Relaxed structures from a DFT study of these cases:
- interstitial S in Mo3Si (Pm-3n)
- a neutral Mo vacancy in Mo3Si (Pm-3n)
- S trapped at a vacancy of Mo in Mo3Si (Pm-3n)
- a neutral Si vacancy in Mo3Si (Pm-3n)
- S trapped at a vacancy of Si in Mo3Si (Pm-3n)
- S migration by the interstitial mechanism in Mo3Si (Pm-3n)

They can include metastable forms, forms that only their symmetry keeps from distorting, and reference structures, such as a clean host or a free molecule. Many lattices were held, and may come from another functional. Learned potentials proposed many of the starting structures, and made any amorphous part.

A supercell (96 Mo, 1 S and 32 Si atoms), relaxed in r2SCAN:
129
Lattice="9.778 0 9.778 0 9.778 9.778 0 -9.778 9.778" pbc="T T T"
Mo 1.346 -0.108 2.194
S 0.486 0.767 4.087
Mo 2.474 -1.248 4.89
Mo 2.596 1.234 4.888
Mo 0.018 -2.648 6.172
Mo 1.224 -4.922 7.347
Si 2.451 -2.457 7.346
Mo 3.677 -0.002 7.34
Mo 6.115 -0.001 7.338
Si 2.446 2.426 7.326
Mo 1.225 4.873 7.332
Mo 1.237 -0.034 7.402
Mo 0.005 -7.348 8.549
Mo 0.004 2.444 8.55
Mo -0.001 7.323 8.549
Mo 4.892 -2.443 8.557
Mo 4.89 2.444 8.558
Mo 2.454 -6.115 9.768
Si 0.001 -4.889 9.785
Si 4.892 -4.886 9.778
Mo 2.453 -3.663 9.777
Mo 2.455 -1.223 9.786
Mo 7.34 -1.23 9.784
Si 0.017 0.008 9.817
Si 4.899 -0.001 9.786
Mo 2.454 1.224 9.781
Mo 7.338 1.223 9.787
Mo 2.445 3.655 9.772
Si 4.885 4.882 9.775
Mo 2.45 6.098 9.766
Mo 0.011 -7.312 10.966
Mo 0.001 -2.414 11.009
Mo 4.898 -2.443 11.002
Mo 0.004 2.443 10.997
Mo 4.886 2.443 11.001
Mo 0.003 7.304 10.985
Si 2.483 -7.288 12.174
Mo 3.668 -4.876 12.215
Mo 6.114 -4.885 12.216
Mo 1.217 -4.826 12.203
Si 2.449 -2.424 12.222
Si 7.342 -2.439 12.228
Mo 1.234 0.006 12.224
Mo 3.674 0.006 12.225
Mo 6.125 0.005 12.229
Mo 8.566 0.017 12.187
Si 2.442 2.44 12.224
Si 7.302 2.467 12.215
Mo 1.221 4.877 12.21
Mo 3.66 4.881 12.216
Mo 6.097 4.9 12.214
Si 2.451 7.296 12.211
Mo 4.911 -7.322 13.444
Mo 4.876 -2.453 13.44
Mo 9.762 -2.516 13.435
Mo 0.003 2.438 13.442
Mo 4.883 2.455 13.444
Mo 9.668 2.829 13.38
Mo 4.88 7.335 13.439
Si 0.001 4.837 14.646
Mo 2.459 -6.089 14.658
Mo 7.34 -6.126 14.67
Si 4.886 -4.894 14.663
Mo 2.441 -3.658 14.66
Mo 7.317 -3.702 14.673
Mo 7.207 -1.264 14.671
Mo 2.443 -1.218 14.667
Si 0.007 0.008 14.666
Si 4.864 0.007 14.662
Mo 2.447 1.222 14.664
Mo 7.27 1.247 14.697
Mo 2.447 3.66 14.665
Mo 7.296 3.695 14.673
Si 4.877 4.898 14.669
Mo 2.444 6.099 14.668
Mo 7.319 6.128 14.668
Si 9.425 -0.475 15.158
Mo 4.918 -7.322 15.9
Mo 4.863 -2.464 15.892
Mo 0.002 2.439 15.888
Mo 4.886 2.445 15.888
Mo 9.777 2.474 15.888
Mo 4.883 7.337 15.889
Si 7.339 -7.351 17.119
Mo 3.667 -4.9 17.111
Mo 6.11 -4.898 17.116
Mo 8.547 -4.933 17.13
Si 2.435 -2.46 17.092
Si 7.321 -2.466 17.126
Mo 1.221 -0.004 17.113
Mo 3.657 -0.005 17.091
Mo 6.075 -0.008 17.128
Si 2.448 2.436 17.1
Si 7.331 2.451 17.118
Mo 3.662 4.887 17.116
Mo 6.106 4.893 17.119
Mo 8.547 4.886 17.11
Si 7.33 7.333 17.114
Mo 8.499 0.014 17.277
Mo 4.891 -2.458 18.329
Mo 4.892 2.45 18.329
Mo 9.775 -2.468 18.374
Mo 2.469 -1.257 19.491
Si 4.895 -0.002 19.547
Mo 2.464 1.21 19.523
Si 9.776 4.877 19.549
Mo 7.328 -6.11 19.554
Mo 7.324 -3.662 19.552
Mo 7.321 -1.226 19.585
Mo 7.328 1.23 19.575
Mo 7.334 3.665 19.555
Mo 7.33 6.11 19.558
Mo 4.888 -2.453 20.77
Mo 4.901 2.449 20.772
Mo 8.519 -4.792 21.968
Si 7.318 -2.415 22.012
Mo 3.731 -0.004 21.962
Mo 6.138 0.008 22.013
Mo 8.566 0.007 22.001
Si 7.344 2.449 22.002
Mo 8.552 4.88 21.995
Mo 9.775 -2.425 23.22
Si 4.912 -0.013 24.449
Mo 7.337 1.222 24.447
Si 9.771 -4.798 24.491
Mo 7.335 -1.214 24.453
Mo 9.773 -2.43 25.668
Mo 8.554 -0.005 26.888
Si 9.761 -0.008 29.3

A supercell (96 Mo, 1 S and 32 Si atoms), relaxed in r2SCAN:
129
Lattice="9.778 0 9.778 0 9.778 9.778 0 -9.778 9.778" pbc="T T T"
Mo 1.191 -0.024 2.44
Mo 0.004 -2.437 3.674
Mo 2.44 -1.251 4.906
Mo 2.311 1.138 5.09
Mo 1.224 -4.878 7.314
Si 2.446 -2.448 7.338
Mo 3.655 -0.011 7.349
Mo 6.111 -0.006 7.336
Mo 1.193 -0.023 7.384
Si 2.428 2.446 7.381
Mo 1.198 4.905 7.369
Mo 4.877 2.443 8.54
Mo 4.89 -2.448 8.557
Mo 2.444 -6.074 9.656
Mo 2.442 -3.654 9.777
Mo 2.446 -1.225 9.793
Mo 7.327 -1.219 9.774
Si 4.876 -0.01 9.779
Si 9.76 -0.002 9.764
Mo 2.447 1.217 9.775
Mo 7.291 1.218 9.755
Mo 2.447 3.673 9.776
Si 0 4.893 9.787
Si 4.875 4.898 9.776
Mo 2.447 6.115 9.788
Mo 4.883 -2.465 11.003
Mo 0.045 2.445 10.995
Mo 4.886 2.444 10.989
Mo 0 7.339 11.003
Si 2.002 -7.291 11.712
Mo 1.195 -4.857 12.215
Mo 3.665 -4.922 12.239
Mo 6.145 -4.874 12.219
Si 2.451 -2.466 12.225
Si 7.338 -2.443 12.221
Mo 1.241 -0.008 12.215
Mo 3.668 -0.013 12.221
Mo 6.099 -0.01 12.217
Mo 8.528 -0.006 12.212
Si 2.467 2.444 12.216
Si 7.276 2.445 12.241
Mo 1.242 4.898 12.214
Mo 3.669 4.901 12.219
Mo 6.099 4.9 12.216
Si 2.452 7.358 12.225
S 3.321 -7.407 13.224
Mo 5.467 -7.313 13.443
Mo 4.896 -2.462 13.445
Mo 0.051 2.445 13.449
Mo 4.882 2.444 13.435
Mo 9.706 2.445 13.447
Mo 4.895 7.352 13.444
Mo 0.003 -2.451 13.452
Mo 7.461 -6.084 14.707
Si 4.925 -4.875 14.693
Mo 2.443 -3.653 14.674
Mo 7.348 -3.655 14.673
Mo 2.457 -1.22 14.658
Mo 7.325 -1.219 14.67
Si 0.041 -0.015 14.66
Si 4.89 -0.005 14.658
Si 9.74 -0.005 14.671
Mo 2.462 1.215 14.662
Mo 7.315 1.22 14.672
Mo 2.463 3.669 14.662
Mo 7.316 3.671 14.671
Si 0.043 4.905 14.659
Si 4.891 4.894 14.657
Si 9.751 4.888 14.666
Mo 2.456 6.102 14.657
Mo 7.328 6.109 14.669
Si 4.929 9.762 14.701
Mo 2.335 -6.053 14.833
Mo 4.891 -7.337 15.891
Mo 0 -2.449 15.895
Mo 4.89 -2.447 15.891
Mo 9.775 -2.443 15.897
Mo 0.052 2.444 15.885
Mo 4.889 2.444 15.881
Mo 9.72 2.443 15.91
Mo 4.891 7.334 15.892
Si 7.327 -7.334 17.093
Mo 3.657 -4.884 17.119
Mo 6.113 -4.884 17.114
Mo 8.564 -4.88 17.118
Si 2.447 -2.445 17.113
Si 7.33 -2.445 17.113
Mo 1.224 -0.012 17.095
Mo 3.674 -0.008 17.099
Mo 6.103 -0.004 17.113
Mo 8.546 -0.01 17.119
Si 2.461 2.442 17.068
Si 7.316 2.445 17.11
Mo 3.675 4.896 17.096
Mo 6.106 4.893 17.11
Mo 8.549 4.899 17.114
Si 7.333 7.333 17.112
Mo 9.755 -7.334 18.291
Mo 9.773 -2.45 18.34
Mo 4.889 -2.44 18.335
Mo 4.899 2.444 18.322
Mo 9.766 2.445 18.338
Mo 9.777 7.338 18.338
Mo 2.435 1.193 19.447
Mo 7.29 -6.105 19.532
Si 9.758 -4.886 19.542
Mo 7.333 1.212 19.544
Mo 7.336 3.678 19.544
Mo 7.325 -3.668 19.553
Mo 2.443 -1.23 19.559
Mo 7.333 -1.226 19.552
Si 4.885 0.003 19.564
Si 9.775 -0.002 19.57
Si 4.892 4.888 19.556
Mo 7.336 6.117 19.55
Mo 9.565 -7.336 20.717
Mo 4.946 2.448 20.748
Mo 4.885 -2.425 20.78
Mo 9.774 -2.445 20.781
Si 7.515 2.446 21.909
Mo 8.528 -4.882 21.989
Si 7.335 -2.443 22
Mo 3.656 0.044 22.037
Mo 6.142 -0.008 22
Mo 8.578 -0.02 22.002
Mo 8.581 4.911 21.999
Mo 7.35 -1.232 24.451
Mo 7.453 1.202 24.479
Mo 8.563 -0.009 26.895

A supercell (95 Mo, 1 S and 32 Si atoms), relaxed in r2SCAN:
128
Lattice="9.778 0 9.778 0 9.778 9.778 0 -9.778 9.778" pbc="T T T"
S 1.204 -0.693 2.448
Mo 0.004 -2.478 3.684
Mo 2.446 -1.214 4.913
Si 4.858 -0.003 4.862
Mo 2.444 1.239 4.937
Mo 0.014 -2.441 6.122
Mo 0.001 2.462 6.125
Mo 1.224 -4.884 7.329
Si 2.447 -2.441 7.34
Mo 6.115 0 7.328
Si 2.443 2.45 7.345
Mo 1.224 4.894 7.338
Mo 1.231 0.007 7.361
Mo 3.67 -0.001 7.353
Mo 0.001 -7.316 8.543
Mo 0.014 7.338 8.546
Mo 4.896 -2.441 8.559
Mo 4.893 2.442 8.558
Mo 2.438 -6.098 9.777
Si 0.001 -4.878 9.774
Si 4.888 -4.891 9.78
Mo 2.449 -3.661 9.781
Mo 2.453 -1.222 9.784
Mo 7.354 -1.221 9.776
Si 4.91 -0.006 9.791
Mo 2.451 1.217 9.784
Mo 7.344 1.23 9.771
Mo 2.45 3.66 9.785
Si 0.001 4.883 9.777
Si 4.891 4.884 9.776
Mo 2.447 6.102 9.769
Mo 4.907 -2.446 11.004
Mo 4.909 2.429 11.001
Mo 0.005 7.301 10.984
Si 2.388 -7.375 12.223
Mo 1.221 -4.879 12.223
Mo 3.663 -4.9 12.223
Mo 6.107 -4.885 12.223
Si 2.453 -2.437 12.223
Si 7.365 -2.42 12.223
Mo 1.219 -0.001 12.223
Mo 3.699 -0.006 12.223
Mo 6.182 -0.001 12.223
Mo 8.726 0.024 12.223
Si 2.45 2.409 12.223
Si 7.36 2.425 12.223
Mo 1.219 4.845 12.223
Mo 3.692 4.818 12.223
Mo 6.126 4.878 12.223
Si 2.577 7.125 12.222
Mo 4.857 -7.34 13.447
Mo 4.907 -2.446 13.441
Mo 4.909 2.429 13.444
Mo 9.766 2.48 13.448
Mo 4.897 7.323 13.45
Mo 2.439 -6.098 14.669
Mo 7.328 -6.112 14.663
Si 0.001 -4.878 14.671
Si 4.888 -4.892 14.665
Mo 2.45 -3.661 14.664
Mo 7.337 -3.672 14.667
Mo 2.453 -1.222 14.661
Mo 7.355 -1.221 14.669
Si 4.91 -0.006 14.654
Si 9.776 0.053 14.714
Mo 2.451 1.217 14.662
Mo 7.344 1.23 14.675
Mo 2.45 3.66 14.66
Mo 7.334 3.676 14.669
Si 0.001 4.883 14.669
Si 4.891 4.884 14.669
Mo 2.447 6.102 14.676
Mo 7.333 6.114 14.668
Mo 4.889 -7.335 15.891
Mo 4.896 -2.441 15.886
Mo 4.893 2.442 15.887
Mo 4.883 7.336 15.896
Si 7.334 -7.329 17.108
Mo 3.668 -4.89 17.108
Mo 6.113 -4.888 17.11
Mo 8.556 -4.884 17.106
Si 2.448 -2.441 17.105
Si 7.336 -2.441 17.112
Mo 1.231 0.007 17.085
Mo 3.67 -0.001 17.093
Mo 6.115 0 17.118
Mo 8.553 0.006 17.122
Si 7.334 2.45 17.115
Si 2.443 2.45 17.101
Mo 3.668 4.888 17.115
Mo 6.113 4.89 17.113
Mo 8.556 4.894 17.117
Si 7.336 7.337 17.111
Mo 4.883 -2.442 18.328
Mo 9.777 -2.436 18.34
Mo 4.889 2.443 18.332
Mo 9.773 2.441 18.344
Si 9.777 -9.725 19.509
Mo 2.447 -1.214 19.531
Mo 2.445 1.239 19.509
Mo 7.334 -6.102 19.554
Mo 7.333 -3.664 19.555
Mo 7.32 -1.218 19.558
Si 4.858 -0.003 19.583
Si 9.771 -0.001 19.573
Mo 7.314 1.22 19.56
Mo 7.328 3.666 19.56
Mo 7.338 6.106 19.556
Mo 9.766 -7.298 20.775
Mo 4.898 -2.455 20.773
Mo 9.775 -2.438 20.781
Mo 4.857 2.438 20.776
Mo 9.769 2.437 20.782
Mo 8.562 -4.865 22.001
Si 7.327 -2.429 22.001
Mo 3.467 0.02 22
Mo 6.028 -0.003 22.001
Mo 8.52 0 22.001
Si 7.303 2.428 22.001
Mo 8.551 4.873 22.001
Mo 9.775 -2.438 23.22
Mo 9.769 2.437 23.219
Mo 7.32 -1.219 24.443
Si 9.771 -0.001 24.428
Mo 7.314 1.219 24.441
Mo 9.777 -2.436 25.661
Mo 9.773 2.441 25.657
Mo 8.553 0.006 26.879

A supercell (96 Mo, 1 S and 31 Si atoms), relaxed in r2SCAN:
128
Lattice="9.778 0 9.778 0 9.778 9.778 0 -9.778 9.778" pbc="T T T"
Mo 1.222 0 2.448
Mo 2.442 -1.223 4.886
Si 4.888 0 4.889
Mo 2.442 1.223 4.886
Mo 1.22 -4.892 7.335
Si 2.444 -2.446 7.333
Mo 1.219 0 7.332
Mo 3.664 0 7.334
Mo 6.107 0 7.326
Si 2.444 2.446 7.333
Mo 1.22 4.892 7.335
Mo 4.89 -2.443 8.556
Mo 4.89 2.444 8.556
Mo 2.45 -6.11 9.778
Si 4.888 -4.889 9.778
Mo 2.443 -3.665 9.778
Mo 2.444 -1.222 9.778
Mo 7.327 -1.225 9.778
Si 4.897 0 9.777
S 9.774 -0.001 9.781
Mo 2.443 1.222 9.778
Mo 7.328 1.226 9.778
Mo 2.444 3.665 9.778
Si 4.888 4.889 9.778
Mo 2.449 6.111 9.778
Mo 4.89 -2.443 11
Mo 4.89 2.444 11
Si 2.446 -7.331 12.225
Mo 1.22 -4.892 12.221
Mo 3.666 -4.889 12.222
Mo 6.109 -4.888 12.222
Si 2.444 -2.446 12.223
Si 7.329 -2.446 12.225
Mo 1.22 0 12.223
Mo 3.663 0 12.222
Mo 6.106 0 12.23
Mo 8.553 0 12.225
Si 2.444 2.446 12.223
Si 7.329 2.447 12.225
Mo 1.22 4.892 12.221
Mo 3.666 4.89 12.222
Mo 6.109 4.889 12.222
Si 2.446 7.332 12.225
Mo 4.888 -7.333 13.444
Mo 9.776 -2.452 13.446
Mo 4.888 -2.445 13.444
Mo 4.888 2.445 13.444
Mo 9.777 2.451 13.446
Mo 4.888 7.333 13.444
Mo 2.443 -6.112 14.667
Mo 7.332 -6.112 14.667
Si 4.888 -4.889 14.667
Si 9.777 -4.889 14.667
Mo 2.443 -3.665 14.667
Mo 7.332 -3.665 14.667
Mo 2.442 -1.223 14.669
Mo 7.333 -1.223 14.665
Si 4.888 0 14.667
Si 9.776 0 14.656
Mo 2.442 1.223 14.67
Mo 7.333 1.223 14.664
Mo 2.443 3.666 14.667
Mo 7.332 3.666 14.667
Si 4.888 4.889 14.667
Si 9.777 4.889 14.667
Mo 2.443 6.113 14.667
Mo 7.332 6.113 14.667
Mo 4.888 -7.333 15.889
Mo 4.888 -2.445 15.889
Mo 9.777 -2.444 15.892
Mo 4.888 2.445 15.889
Mo 9.777 2.445 15.892
Mo 4.888 7.333 15.889
Si 7.329 -7.331 17.109
Mo 3.666 -4.888 17.112
Mo 6.109 -4.89 17.112
Mo 8.556 -4.892 17.113
Si 2.446 -2.447 17.109
Si 7.331 -2.446 17.111
Mo 1.222 0 17.108
Mo 3.669 0 17.104
Mo 6.112 0 17.112
Mo 8.556 0 17.11
Si 2.446 2.447 17.109
Si 7.331 2.446 17.111
Mo 3.666 4.889 17.112
Mo 6.109 4.89 17.111
Mo 8.556 4.893 17.113
Si 7.329 7.332 17.109
Mo 9.777 -7.332 18.331
Mo 4.885 -2.443 18.334
Mo 9.777 -2.444 18.334
Mo 4.885 2.444 18.334
Mo 9.777 2.445 18.334
Mo 9.777 7.332 18.33
Mo 7.326 -6.11 19.556
Si 9.777 -4.899 19.556
Mo 7.332 -3.664 19.556
Mo 2.448 -1.225 19.556
Mo 7.332 -1.222 19.556
Si 4.878 0 19.556
Si 9.777 0 19.556
Mo 2.447 1.225 19.556
Mo 7.332 1.222 19.556
Mo 7.332 3.665 19.556
Si 9.777 4.9 19.556
Mo 7.326 6.11 19.556
Mo 9.776 -7.333 20.78
Mo 4.885 -2.443 20.778
Mo 9.777 -2.444 20.778
Mo 4.885 2.444 20.778
Mo 9.777 2.445 20.778
Mo 9.777 7.333 20.781
Mo 8.556 -4.892 21.999
Si 7.331 -2.446 22.001
Mo 3.669 0 22.008
Mo 6.112 0 22
Mo 8.556 0 22.001
Si 7.331 2.446 22.001
Mo 8.556 4.893 21.999
Mo 9.777 -2.444 23.22
Mo 9.777 2.445 23.22
Mo 7.333 -1.223 24.447
Mo 7.334 1.223 24.448
Si 9.776 0 24.455
Mo 9.776 -2.451 25.665
Mo 9.777 2.451 25.665
Mo 8.554 0 26.887
